AuSnBi in P3m1, (11-20) surface, 10.5 Å film / PET-OMat-S (machine-learned potential) / surface energy: 0.39 J/m²
Zr₆CuAs₂ in #189, (101̄0) facet, 19.2 Å film / r2SCAN+SOC (remark: doubtful: it includes the strain energy of another functional's geometry) / surface energy: 1.69 J/m²
TaW₄S₈Se₂ in #8, free-standing 2D crystal, 1 layer / HSE06+D3(BJ) (remark: doubtful: it includes the strain energy of another functional's geometry) / energy of formation: -0.82 eV per atom
Ti₂Au in #139, V_Au⁰, 27-atom cell, Ti-rich / DFT-HSE06 (remark: doubtful: it includes the strain energy of another functional's geometry) / defect formation energy: 1.07 eV
LaPd4Ge2 in P42/mnm / WC (remark: doubtful: it includes the strain energy of another functional's geometry) / energy of formation: -0.74 eV per atom
MgHf12Al3 in P4/mmm, neutral Mg-on-Al antisite (site 1 of 2), 32-atom cell / TM / density of states within about 0.4 eV of the Fermi level: 0.806 states/eV per atom
CoTeO₃ in #62, (100) facet, 12.0 Å film / DFT-HSE06 (remark: not the ground state) / net moment: 0.60 μB per atom
NbPtSi in Pnma, Ir substituting for Pt, 1 in 8 / DFT-r2SCAN / density of states within about 0.4 eV of the Fermi level: 0.502 states/eV per atom